Computed values

Pd2AgZn in No. 225, at 8 GPa / HSE06 hybrid DFT / computed energy band gap: 0.0 eV
ordered ZnS0.25Se0.5Te0.25 in No. 115 / HSE06 hybrid DFT / computed energy band gap: 2.2 eV
ordered InTe0.5S0.5 in No. 31 / DFT-LDA / volume per atom: 27 Å³/atom
Au3Cu in No. 139, biaxially strained by -1.2% in the (100) plane / EAM (force field) / lowest optical phonon frequency at Γ (imaginary shown as negative): 90.43 cm⁻¹